Computed values

rev-vdW-DF2//r2SCAN+rVV10 predicts that the removal of one surface atom as IrO2(g) on Ir(100) surface carrying 27.2 adsorbed oxygen atoms per nm², with no termination before adsorption (lateral cell area of 1.18 nm²) (remark: not checked against measurements; a rebuilt layer, which a real surface needn't reach; an upper bound) has an energy of removal at the most favourable site found, using surface ligands where any are needed of 5.30 eV.
RPBE//r2SCAN+rVV10 predicts that the removal of one surface atom as Rh(g) on Rh(111) surface carrying 4.0 adsorbed fluorine atoms per nm², with no termination before adsorption (lateral cell area of 0.75 nm²) (remark: not checked against measurements; an upper bound; r2SCAN+rVV10's magnetism here may be an artefact) has an energy of removal at the most favourable site found, using surface ligands where any are needed of 5.57 eV.
rev-vdW-DF2//r2SCAN+rVV10 gives the removal of one surface atom as AlF3(g) on surface-fluorinated α-Al₂O₃(0001) having 15.3 bridge-bonded F/nm² and then taking up 5.8 HF/nm² (lateral cell area of 1.37 nm²) (remark: not checked against measurements; a rebuilt layer, which a real surface needn't reach; an upper bound) an energy of removal at the most favourable site found, using surface ligands where any are needed of 3.68 eV.
r2SCAN+rVV10 predicts that the removal of one surface atom as SiBr4(g) on HBr-adsorbed Si(100) (θ = 6.8 HBr/nm², clean starting surface: p(2×2), buckled dimers) (lateral cell area of 1.18 nm²) (remark: not checked against measurements; a rebuilt layer, which a real surface needn't reach; an upper bound) has an energy of removal at the most favourable site found, using surface ligands where any are needed of 2.77 eV.
rev-vdW-DF2//r2SCAN+rVV10 gives the removal of one surface atom as GeBr4(g) on germanium (110), monolayer hydrogen-terminated (one H per top Ge atom), after 8.8 H per nm² are replaced by bromine (lateral cell area of 1.36 nm²) (remark: not checked against measurements; a rebuilt layer, which a real surface needn't reach; an upper bound) an energy of removal at the most favourable site found, using surface ligands where any are needed of 2.45 eV.
r2SCAN+rVV10 gives the removal of one surface atom as CF2(g) on initially bare diamond(100), with symmetric dimers (2×1), after adsorbing 7.9 HF per nm² (1.01 nm² cell) (remark: not checked against measurements; an upper bound; r2SCAN+rVV10's magnetism here may be an artefact) an energy of removal at the most favourable site found, using surface ligands where any are needed of 8.45 eV.
HSE06//r2SCAN+rVV10 predicts that the removal of one surface atom as GaCl3(g) on GaN(101̄0) carrying 8.1 × 10¹⁴ HCl cm⁻² on a termination of one OH per top Ga and one H per top N (lateral cell area of 0.99 nm²) (remark: not checked against measurements; a rebuilt layer, which a real surface needn't reach; an upper bound) has an energy of removal at the most favourable site found, using surface ligands where any are needed of 0.99 eV.
RPBE//r2SCAN+rVV10 predicts that the removal of one surface atom as CBr4(g) on 7.5 HBr nm⁻² on initially bare 4H-SiC(112̄0) (lateral cell area of 1.07 nm²) (remark: not checked against measurements; an upper bound) has an energy of removal at the most favourable site found, using surface ligands where any are needed of 7.80 eV.
r2SCAN+rVV10 gives the removal of one surface atom as NF3(g) on initially clean HfN(100) after adsorption of 19.6 F atoms per nm² (lateral cell area of 0.81 nm²) (remark: not checked against measurements; a rebuilt layer, which a real surface needn't reach; an upper bound; the slab may be too thin) an energy of removal at the most favourable site found, using surface ligands where any are needed of 17.47 eV.
rev-vdW-DF2//r2SCAN+rVV10 predicts that the removal of one surface atom as TiCl4(g) on anatase-phase TiO₂(001) slab, bare at the start, after O → 2 Cl replacement at 3.1 O sites per nm² (lateral cell area of 1.28 nm²) (remark: not checked against measurements; a rebuilt layer, which a real surface needn't reach; an upper bound; the starting surface has a lower form) has an energy of removal at the most favourable site found, using surface ligands where any are needed of 2.82 eV.
rev-vdW-DF2//r2SCAN+rVV10 gives the removal of one surface atom as AsBr3(g) on initially bare GaAs(110), after adsorbing 6.7 HBr per nm² (1.35 nm² cell) (remark: not checked against measurements; a rebuilt layer, which a real surface needn't reach; an upper bound) an energy of removal at the most favourable site found, using surface ligands where any are needed of 3.35 eV.
rev-vdW-DF2//r2SCAN+rVV10 gives the removal of one surface atom as SrF2(g) on reconstructed SrO-terminated tetragonal SrTiO₃(001) after hydroxylation, with bridging OH on two Sr and lattice OH, in which 1.7 OH per nm² have been replaced by F (lateral cell area of 1.21 nm²) (remark: not checked against measurements; an upper bound) an energy of removal at the most favourable site found, using surface ligands where any are needed of 4.35 eV.